Within PET-MAD-S 1.6 (machine-learned potential), a N substitutional on C (next to 3 Ta and 3 Ti) in Ti2TaAlC2 (No. 164) (1 out of 16) is found to have a substitutional energy of -1.17 eV.